DFT results

r²SCAN gives Tc3Si in P42/n a shear modulus of 104 GPa and an E-modulus of 278 GPa. r²SCAN+rVV10 gives a (110)-oriented surface of Au1 Cu3 I4 in P-43m (remark: perhaps lowered by a distortion) a surface energy σ of 0.20 J m-2. r²SCAN+rVV10 predicts that As1 Ba4 Se3 in I4/mmm has an enthalpy of formation of -2.02 eV per atom. r²SCAN gives Cu3 Na1 O4 in Pm-3n an enthalpy of formation of -0.93 eV per atom. r²SCAN gives RbSc2Hf5N8 in R-3m an enthalpy of formation of -1.86 eV per atom. r²SCAN predicts that tetragonal barium peroxide has an elongation of the equilibrium crystal habit of 1, a flatness of the Wulff polyhedron of 1.43, a surface area fraction of the dominant form on the equilibrium crystal shape of 58 %, a weighted surface energy of the Wulff shape of 0.43 J m-2, an E_f of a 5 nm nanoparticle of -2.020 eV per atom and a sphericity Ψ of the equilibrium particle shape of 0.79. r²SCAN predicts that Cs1 Pd3 Pt1 Te2 in Amm2 has a magnetic moment per atom of 0.00 Bohr magnetons per atom. r²SCAN predicts that a (100)-oriented surface of Ag1 Cl24 Li6 Pb8 in C2 has a surface energy σ of 0.07 J m-2. r²SCAN predicts that KTl3Cr2V2Cl10F2 in P1 has a shear modulus of 6 GPa and an E-modulus of 15 GPa. r²SCAN predicts that NaDyTi2O6 in Pmn21 has a compression modulus of 176 GPa. r²SCAN gives a neutral N vacancy (V_N) in Mn1 N3 Ti2 in Cm (N-rich limit) a formation energy of 1.10 eV. r²SCAN+rVV10 gives As1 Ga1 Mg1 S1 in R3m a compression modulus of 66 GPa.